Calculated properties

According to LDA, monoclinic Sn₂Co₅Ag (space group Pm) has a mean distance from the Co site to its 12 nearest neighbours of 2.620 Å.
According to GGA-PBE, monoclinic Sn₂Co₂Ag₃Pd (space group Pm) has a mean distance from the Co site to its 12 nearest neighbours of 2.859 Å.
At the GGA-PBE level, CoAgCu4 (space group Cm) shows a mean distance from the Co site to its 12 nearest neighbours of 2.634 Å.
According to LDA, monoclinic Al₆NbCo (space group C2/m) has a mean distance from the Co site to its 12 nearest neighbours of 2.691 Å.